AuAg2Sn [P3m1, No. 156] / PBE / resistivity times mean free path, ρλ (along c) 12.74 10⁻¹⁶ Ω m²
LaPd2Ge2 [I4/mmm] / PBEsol / resistivity times mean free path, ρλ (along c) 8.727 10⁻¹⁶ Ω m²
YLi2B2C [I4/mmm] / PBEsol / resistivity times mean free path, ρλ (along c) 33.70 10⁻¹⁶ Ω m²
Tl [P63/mmc, No. 194] / PBE / resistivity times mean free path, ρλ (along c) 9.265 10⁻¹⁶ Ω m²
RuCoGeSi [P4mm, No. 99] / PBEsol / resistivity times mean free path, ρλ (along c) 21.84 10⁻¹⁶ Ω m²
tetragonal TiH2 / PBE / resistivity times mean free path, ρλ (along c) 13.87 10⁻¹⁶ Ω m²
LiAs [P4/mmm, No. 123] / LAK / resistivity times mean free path, ρλ (along c) 30.19 10⁻¹⁶ Ω m²
TiRuPtSi2 [I-4m2], on the lattice of ZrRuPtSi2 / PBE / resistivity times mean free path, ρλ (along c) 9.314 10⁻¹⁶ Ω m²
SrPd2Ge2 [I4/mmm, No. 139], on the lattice of SrNi2Ge2 / PBEsol / resistivity times mean free path, ρλ (along c) 12.48 10⁻¹⁶ Ω m²
hexagonal WC [P-6m2], at 4 GPa / PBE / resistivity times mean free path, ρλ (along c) 29.27 10⁻¹⁶ Ω m²
HfMoS3Te [P3m1, No. 156] / PBE+D3(BJ) / resistivity times mean free path, ρλ (along c) 1149 10⁻¹⁶ Ω m²
LuRu2Si2 [I4/mmm, No. 139], on the lattice of LaRu2Si2 / PBEsol / resistivity times mean free path, ρλ (along c) 10.44 10⁻¹⁶ Ω m²
LaRuSi3 [I4mm, No. 107] / PBE / resistivity times mean free path, ρλ (along c) 12.46 10⁻¹⁶ Ω m²
HfRuNiSi2 [I-4m2, No. 119] / PBEsol / resistivity times mean free path, ρλ (along c) 8.654 10⁻¹⁶ Ω m²
LuNi2Si2 [I4/mmm], on the lattice of HfNi2Si2 / PBE / resistivity times mean free path, ρλ (along c) 6.524 10⁻¹⁶ Ω m²
TaTi2C3 [P-3m1] / PBEsol / resistivity times mean free path, ρλ (along c) 10.76 10⁻¹⁶ Ω m²
HfNb2CN2 [I4mm] / PBE / resistivity times mean free path, ρλ (along c) 108.6 10⁻¹⁶ Ω m²
LaOs2Si2 [I4/mmm, No. 139] / PBE / resistivity times mean free path, ρλ (along c) 9.708 10⁻¹⁶ Ω m²
AgAl4 [I4/mmm], on the lattice of CuAl4 / PBEsol / resistivity times mean free path, ρλ (along c) 10.43 10⁻¹⁶ Ω m²
SrAl4 [I4/mmm, No. 139] / PBE / resistivity times mean free path, ρλ (along c) 58.40 10⁻¹⁶ Ω m²
CoCuIn3 [P3m1] / PBE / resistivity times mean free path, ρλ (along c) 25.89 10⁻¹⁶ Ω m²
Cu5Sn [P-6m2, No. 187] / PBEsol / resistivity times mean free path, ρλ (along c) 9.415 10⁻¹⁶ Ω m²
RuCoNiAl3 [P4mm, No. 99] / PBE / resistivity times mean free path, ρλ (along c) 26.82 10⁻¹⁶ Ω m²
Hf3CN2 [I4/mmm] / PBEsol / resistivity times mean free path, ρλ (along c) 15.96 10⁻¹⁶ Ω m²
YNi2P2 [I4/mmm, No. 139] / PBE / resistivity times mean free path, ρλ (along c) 12.85 10⁻¹⁶ Ω m²